Simulation summary

Task: estimate the r²SCAN result for Al6AuLa [P4/mmm, #123].
Answer: formation energy -0.42 eV/atom

Task: estimate the r²SCAN result for Fe5Y2B4 [Fmmm, #69].
Answer: nearest neighbours (Fe–B) 1.98 Å and nearest neighbours (Y–B) 2.77 Å

Task: estimate the r2SCAN shifted to the HSE06 gap result for BeO [Pm-3n, #223].
Answer: refractive index at long wavelengths 1.59, electronic permittivity 2.51, refractive index at 589 nm 1.59, Abbe number 96, onset of direct absorption at 1 per μm 7.13 eV and calculated onset above band gap 0.05 eV
As measured, BeO (hexagonal, P63mc) has a refractive index of 1.719 (293 K). As measured, BeO (wurtzite, P63mc) has an electronic permittivity of 3.

Task: estimate the r²SCAN result for La2YCu [P4mm].
Answer: magnetic moment 0.00 μB/atom

Task: estimate the r2SCAN+rVV10 result for ordered SnTe0.75S0.25 [R-3m, #166].
Answer: volume 29.6 Å³/atom

Task: estimate the r2SCAN+U result for CoBaF5 [C2/m, #12].
Answer: mean spins with what they induce (Co) 4 μB

Q: What does r²SCAN give for Co5Fe6Mn [Cmmm, #65]?
A: The log moment slope with log volume is 0.51 and the hydrostatic bulk modulus is 182 GPa.

Task: estimate the r2SCAN+U result for V2MnAgO7 [C2, #5].
Answer: shear modulus 30.1 GPa, Young's modulus 80.8 GPa, Poisson ratio 0.34, density 4.37 g/cm³, hydrostatic bulk modulus 75.4 GPa and universal anisotropy index 1.6